First-principles data

| Formula | System | Functional | Remark | Solute segregation energy at the fracture surface, lowest-energy site of both surfaces, relative to a substitutional site in bulk Ti (negative means attraction to the surface) [eV] |
|---|---|---|---|---|
| Cd in hcp Ti at the symmetric tilt grain boundary with boundary plane (10-12) and rotation axis [1-210] | 0.81 nm² per solute atom | r2SCAN | not checked against measurements; the host has moments that may be an artifact | -0.91 |